crystal & symmetry & method & remark & highest zone-center phonon frequency [cm-1] \\
\hline
AlC2O6Rb & R-3 & HSE06 & without LO-TO splitting & 1490 \\